First-principles data

DFT-PBEsol predicts that Ge2SiN4 (I-42d) (remark: doubtful) has a mh* (harmonic average over directions) of 1.415 m_0.
DFT-PBE gives RbKCd2F6 (Fm-3m) (remark: doubtful) a mh* (harmonic average over directions) of 0.960 m_0.
DFT-PBEsol predicts that Ba3Mn2O8 (R-3m) (+1.5% uniaxial deformation along [0001]) (remark: doubtful) has a mh* (harmonic average over directions) of 4.856 m_0.
optB88-vdW predicts that CdZnSe2 (P3m1) has a mh* (harmonic average over directions) of 0.198 m_0.
rev-vdW-DF2 gives Rb4HgP2 (R-3m) (with the lattice vectors of K4HgP2) a mh* (harmonic average over directions) of 1.455 m_0.
DFT-r2SCAN gives TiSn2O6 (C2) (remark: doubtful) a mh* (harmonic average over directions) of 3.663 m_0.
rev-vdW-DF2 predicts that GeSi3O8 (P-4m2) (at 9 GPa) (remark: doubtful) has a mh* (harmonic average over directions) of 1.694 m_0.
DFT-PBEsol gives Zn4GeSiO8 (I-4) (-0.75% uniaxial strain along [001]) (remark: doubtful) a mh* (harmonic average over directions) of 2.799 m_0.
AM05 gives TiO2(B) (C2/m) (+1.2% uniaxial deformation along [001]) a mh* (harmonic average over directions) of 3.342 m_0, an elastic strain energy of 1.036 meV/atom and a stress along the uniaxial loading direction (positive for tension) of 2.349 GPa. Experiment gives unstrained TiO2 (anatase, I41/amd) a hole mass of 0.8 m_e (298 K).
DFT-PBEsol predicts that LaGeAlTiO6 (F-43m) (remark: doubtful) has a mh* (harmonic average over directions) of 1.204 m_0.
rSCAN gives ScAl3O6 (Pm) a mh* (harmonic average over directions) of 2.366 m_0.
DFT-PBE predicts that AgLiTaNbO6 (R3) (-2% uniaxial strain along [0001]) (remark: doubtful) has a mh* (harmonic average over directions) of 1.937 m_0.
DFT-PBEsol predicts that Mg2SSe (P4/mmm) has a mh* (harmonic average over directions) of 0.406 m_0.
DFT-r2SCAN predicts that Ge3SiO8 (C2) ((010)-plane biaxial strain: -1.6%) has a mh* (harmonic average over directions) of 2.841 m_0.
DFT-r2SCAN gives Ba3ZrHf2O9 (P4/mmm) (remark: doubtful) a mh* (harmonic average over directions) of 1.786 m_0.
SCAN predicts that defect chalcopyrite ZnGa2S4 has a mh* (harmonic average over directions) of 0.484 m_0.
DFT-PBEsol predicts that HfSiO4 (P-421m) (pressurized to 10 GPa) has a mh* (harmonic average over directions) of 2.109 m_0.
DFT-PBE gives HfSiC2 (P3m1) (remark: doubtful) a mh* (harmonic average over directions) of 3.017 m_0.
LDA+U gives BaSnO3 (I4/m) (with the lattice vectors of BaTiO3) a mh* (harmonic average over directions) of 2.977 m_0.
DFT-r2SCAN predicts that SnGeSi14 (P-42m) has a mh* (harmonic average over directions) of 0.222 m_0.
DFT-r2SCAN predicts that Ga3P2As (Imm2) has a mh* (harmonic average over directions) of 0.193 m_0.
rSCAN gives CsBiZr2O6 (P4/mmm) (remark: doubtful) a mh* (harmonic average over directions) of 1.931 m_0.
DFT-PBE gives Na3SrYSe4 (P-43m) (with the lattice vectors of Na3CaYSe4) a mh* (harmonic average over directions) of 1.187 m_0.
DFT-r2SCAN predicts that K3TaO8 (I-42m) ((001)-plane biaxial strain: +0.8%) (remark: doubtful) has a mh* (harmonic average over directions) of 3.990 m_0.